Simulation summary

When the (110) surface of TiTaSi4 (C2/m) (6.9 Å film) is calculated with PBE, the density of states within about 0.2 eV of the Fermi energy is 0.646 states/eV per atom. We ran r2SCAN on trigonal ordered Cd₀.₅Hg₀.₅Te (P3m1, no. 156) and found that its calculated Eg (direct) is 0.190 eV. We ran PBE on the (11-20) surface of HgZnS2 (R3m) (8.1 Å film) and found that its ionisation energy is 5.92 eV. We ran PBEsol on In3GaPSb2As (Pmm2) and found that its highest zone-center phonon frequency of the computed cell is 298.3 cm^-1 and its mixing energy relative to In₃GaPAs₃ and In₃GaPSb₃ in the Pmm2 structure is 23.73 meV/atom. When tetragonal CaAg₂P₂ (I4/mmm, no. 139) is calculated with SevenNet-l3i5 (machine-learned potential), the enthalpy of formation is -0.42 eV per atom. We ran PBEsol on the (112̄0) surface of hexagonal NbP (P6̄m2, no. 187) (d_slab = 8.2 Å) and found that its average nearest-neighbor distance is 2.472 Å, its film thickness (nucleus to nucleus) is 6.535 Å and its minimum interatomic distance is 2.432 Å. We ran r2SCAN on Nb_Ti in tetragonal TiZrCN (P4/mmm, no. 123) (1 out of 8) and found that its a is 3.210 Å, its lattice parameter c is 4.441 Å, its average distance from the dopant site to its 6 nearest neighbors is 2.280 Å and its per-atom volume change ΔV/V0 is 0.428 %. When the (110) surface of Heusler TiCo₂Sn (d_slab = 6.4 Å) is calculated with PBE (remark: doubtful: it includes the strain energy of another functional's geometry), the γ_surf is 1.70 J m-2.